Q: What does AM05 give for Mo substituting for Mn in Mn-Au compound MnAu2 (Pnma) (1 in 8)?
A: The near-Fermi-level density of states (DOS, window half-width ≈ 0.4 eV) is 0.557 states/eV per atom, the spin polarization around the Fermi energy is 5.46 %, the total magnetic moment per cell is 1.919 μ_B and the largest single-site spin moment (m_max) is 3.854 μ_B.

Task: estimate the DFT (PBEsol) result for a (11-20)-oriented surface of Sn2AsTe (R3m) (4.1 Å film).
Answer: specific surface energy 0.3 J/m^2

Q: What does PET-OMat-S (machine-learned potential) give for a (101)-oriented surface of Ca-Cu-Zn compound CaCu4Zn2 (I4/mmm) (3.9 Å film)?
A: The specific surface energy is 1.2 J/m^2.

Q: What does PET-OMAD-S+D3(BJ) (machine-learned potential) give for TiSn4Se10 (P-3m1)?
A: The enthalpy of formation is -0.5 eV per atom.

Task: estimate the r2SCAN meta-GGA result for a neutral Rh-on-Cu antisite in CuRhF6 (R-3) (32-atom cell, from the pure elements).
Answer: ΔE_f -0.2 eV

Task: estimate the r2SCAN+D3(BJ)+SOC result for a two-dimensional crystal of ordered BiSbS1.5Se1.5 (Pmc21) (2 layers) (remark: doubtful).
Answer: electron affinity 4.6 eV

Task: estimate the DFT (PBEsol) result for the Lu-Ir-Sn compound LuIrSn (P-62m).
Answer: near-Fermi-level density of states (DOS, window half-width ≈ 0.2 eV) 0.550 states/eV per atom

Q: What does r2SCAN meta-GGA give for Ta substituting for Ti in Sn2TiO4 (tin titanium oxide) (P42/mbc) (1 in 4)?
A: The a is 8.594 angstrom, the cell parameter along the c axis is 5.952 angstrom, the mean dopant–neighbour distance over the 6 closest atoms is 2.004 angstrom and the volume change per atom is 1.909 %.

Task: estimate the DFT (PBEsol) result for Au substituting for Cu in stannite Cu2HgSnSe4 (I-42m) (1 in 8).
Answer: substitution energy 0.7 eV

Task: estimate the MS0 result for Hf substituting for Zr in ZrPd3Ge2 (zirconium palladium germanide) (Pmc21) (1 in 4).
Answer: near-Fermi-level density of states (DOS, window half-width ≈ 0.4 eV) 0.520 states/eV per atom

Q: What does optB86b-vdW give for Li3BrI2 (Imm2) (remark: doubtful: it includes the strain energy of another functional's geometry)?
A: The enthalpy of formation is -1.6 eV per atom.

Task: estimate the r2SCAN meta-GGA result for a neutral Ni-on-Al antisite in a sheet of Ni5AlSe2 (nickel aluminum selenide) (32-atom cell) (remark: doubtful).
Answer: total magnetic moment per cell 6.033 μ_B

Q: What does BEEF-vdW give for a neutral Ag vacancy defect in Ag-Au-Cu-Sn compound AgAu3Cu2Sn2 (Pm) (32-atom cell)?
A: The near-Fermi-level density of states (DOS, window half-width ≈ 0.4 eV) is 0.340 states/eV per atom.

Q: What does optPBE-vdW give for BaMgLaBiO5 (Imm2)?
A: The enthalpy of formation is -2.7 eV per atom.

Q: What does HSE06 hybrid DFT give for a film, in (10-10) orientation, of Cs2LaAgI6 (cesium lanthanum silver iodide) (about 7 Å thick, with Br for the outermost I)?
A: The VBM depth below vacuum is 5.8 eV.

Q: What does DFT (PBEsol) give for the (100) surface of Al6PAs5 (C2) (17.9 Å film)?
A: The VBM depth below vacuum is 5.4 eV.

Task: estimate the r2SCAN meta-GGA result for SnHgS2 (tin mercury sulfide) (P-3m1).
Answer: enthalpy of formation -0.4 eV per atom

Task: estimate the vdW-DF-cx result for a (110)-oriented surface of BaAgAsTe3 (P21/m) (11.6 Å film).
Answer: electron affinity 3.3 eV

Task: estimate the DFT (PBEsol) result for Rh substituting for Si in Mn5Si3-type Y5Si3 (1 in 12).
Answer: substitution energy 0.8 eV

Q: What does MACE-MPA-0+D3(BJ) (machine-learned potential) give for ReSeTe (P-1) (remark: without LO-TO splitting)?
A: The ω_max(Γ) is 255 1/cm.

Q: What does r2SCAN meta-GGA give for a (110)-oriented surface of KSrRhH6 (potassium strontium rhodium hydride) (F-43m) (10.8 Å film)?
A: The specific surface energy is 0.4 J/m^2.

Task: estimate the HSE06 hybrid DFT result for a (100)-oriented surface of MgAg2GeO4 (I-4) (5.0 Å film).
Answer: VBM depth below vacuum 6.5 eV

Q: What does DFT-LDA give for the (110) surface of K2NaZnF6 (Fm-3m) (5.9 Å film)?
A: The work function Φ is 7.6 eV.

Task: estimate the r2SCAN meta-GGA result for a (100)-oriented surface of Ti-Fe-Co compound TiFe2Co5 (I4/mmm) (3.9 Å film) (remark: doubtful).
Answer: near-Fermi-level density of states (DOS, window half-width ≈ 0.2 eV) 0.685 states/eV per atom, spin polarization around the Fermi energy -51.41 % and largest single-site spin moment (m_max) 3.137 μ_B